First-principles data

| Compound | Symmetry | Functional | Remark | Mixing energy relative to ScPO4 and ScAsO4 in the I41/amd structure [meV/atom] |
|---|---|---|---|---|
| Sc2AsPO8 | I-4m2 | PW91 | doubtful: it includes the strain energy of another functional's geometry | 4.424 |